Compound  Symmetry  Case  Method  Specific surface energy [J m-2]
monoclinic LaAl3O6  C2/c  (10-1) slab, terminated by Al over 2 O  r²SCAN  0.90
cubic NaBa2OsO6  Fm-3m  (111) slab, terminated by half a layer of Na over Ba  r²SCAN  0.74
monoclinic Ru2Si  C2/m  (100) slab, terminated by Ru over Si  r²SCAN  2.83
hexagonal zirconium triiodide (ZrI3)  P63/mcm  (21-30) slab, terminated by 0.5 I (out of ZrI) over half a layer of I, half a layer of I, ZrI0.5 (out of ZrI) and I  r²SCAN+rVV10  0.13
tetragonal potassium borohydride  -  (001) slab, terminated by 2 H over KB  r²SCAN  0.14
chalcopyrite silver gallium selenide  I-42d  (110) slab, terminated by Se over AgGa  r²SCAN+rVV10  0.47
rhombohedral CdGa4As4Se  R3m  (11-20) slab, terminated by CdGa4As4Se over CdGa4As4Se  r²SCAN  0.60
tetragonal YCoC  P42/mmc  (001) slab, terminated by half a layer of CoC over Y  r²SCAN  1.92
monoclinic BiAl(BO3)2  C2  (10-1) slab, terminated by O over O  r²SCAN  0.95
orthorhombic Sb4Se3S3  Pmc21  (010) slab, terminated by S over Sb, Se, Se and Sb  r²SCAN+rVV10  0.40
TiRh4Zn2Al  P4/mmm  (101) surface, ending in half a plane of Zn over 2 Rh  r²SCAN  2.51
monoclinic Y2Fe2B2C  C2/m  (20-1) slab, terminated by B over Fe  r²SCAN  2.08
orthorhombic YPtAl2  Cmcm  (010) slab, terminated by Y over 2 Al  r²SCAN  1.46
orthorhombic SrLa3O4Se3  Amm2  (100) slab, terminated by half a layer of SrOSe over La  r²SCAN  0.62
triclinic C20H12Cd3N14S6  P-1  (110) slab, terminated by S (out of CS) over C (out of CS) and CdCN  r²SCAN+rVV10  0.16
triclinic C26H28CdN4O8  P-1  (10-1) slab, terminated by H (out of HO) over H (out of CH3), C, CH, C (out of CH), H (out of CH), C, CH2 (out of CH3), O, H, CH, O (out of HO) and CH4N  r²SCAN+rVV10  0.14